First-principles data

RhGe/InGaAs2(001) stack | r2SCAN with HSE06 band edges (remark: this method failed a lab check: a barrier's change between two contacts on one III–V crystal; this method failed a lab check: a barrier's change between two nitrides or other such compounds on Si or Ge) | barrier height Φ_Bn: 0.0566 eV | barrier height Φ_Bp: 0.462 eV
Pt(111) (Fm-3m) on Na2PtO2(011) (Immm) | r2SCAN+rVV10 with HSE06 band edges (remark: this method failed a lab check: a barrier's change between two metals on one substrate) | barrier height Φ_Bn: 2.39 eV | barrier height Φ_Bp: 0.799 eV
Ti2AlC/InAs(110) stack | r2SCAN with HSE06 band edges (remark: this method failed a lab check: a barrier's change between two contacts on one III–V crystal; this method failed a lab check: a barrier's change between two nitrides or other such compounds on Si or Ge) | barrier height Φ_Bn: -0.754 eV | barrier height Φ_Bp: 1.00 eV
Sn/Ga2AsSb(001) stack | r2SCAN with HSE06 band edges (remark: this method failed a lab check: a barrier's change between two contacts on one III–V crystal; this method failed a lab check: a barrier's change between two nitrides or other such compounds on Si or Ge) | barrier height Φ_Bn: 0.124 eV | barrier height Φ_Bp: 0.287 eV
Pt(100) (Fm-3m) on Sr2TiO4(001) (I4/mmm) | r2SCAN+rVV10 with HSE06 band edges (remark: this method failed a lab check: a barrier's change between two metals on one substrate) | barrier height Φ_Bn: 0.487 eV | barrier height Φ_Bp: 3.05 eV
interface between In(101) and MgO(001) | r2SCAN+rVV10 with HSE06 band edges | barrier height Φ_Bn: 3.39 eV
P4/mbm V3B2(100) on P63mc ZnO(10-10) | r2SCAN+rVV10 with HSE06 band edges (remark: this method failed a lab check: a barrier's change between two metals on one substrate) | barrier height Φ_Bn: -0.184 eV | barrier height Φ_Bp: 2.71 eV
Ti(0001) (P6_3/mmc) on Al5C3N(0001) (P6_3/mmc) | r2SCAN+rVV10 with HSE06 band edges (remark: this method failed a lab check: a barrier's change between two metals on one substrate) | barrier height Φ_Bn: 0.741 eV | barrier height Φ_Bp: 1.56 eV
TbMg(110) (Pm-3m) on CdCl2(0001) (R-3m) | r2SCAN+rVV10 with HSE06 band edges (remark: this method failed a lab check: a barrier's change between two metals on one substrate; 4f levels left out) | barrier height Φ_Bn: 0.238 eV | barrier height Φ_Bp: 4.62 eV
NbN(100)–1L-MoTe2 interface | r2SCAN+rVV10 with HSE06 band edges (remark: this method failed a lab check: a barrier's change between two contacts, against spectra) | barrier height Φ_Bn: 0.266 eV | barrier height Φ_Bp: 1.11 eV
NbN(10-10) (P-6m2) on Ga2O3(100) (C2/m) | r2SCAN+rVV10 with HSE06 band edges (remark: this method failed a lab check: a barrier's change between two metals on one substrate) | barrier height Φ_Bn: 0.976 eV | barrier height Φ_Bp: 3.19 eV